{"compound": "RbCuCl2", "space_group": "C2/m", "method": "optB88-vdW", "volume [Å³/atom]": 39.8}
{"compound": "niobium germanium carbide MAX phase", "method": "vdW-DF2", "formation energy [eV/atom]": -0.44}
{"compound": "Mg4Rh3Ni", "space_group": "R-3m", "method": "r2SCAN", "density of states within about 0.2 eV of the Fermi level [states/eV per atom]": 0.456}
{"compound": "YHfP2", "space_group": "C2/m", "method": "PBEsol", "density of states within about 0.4 eV of the Fermi level [states/eV per atom]": 0.339}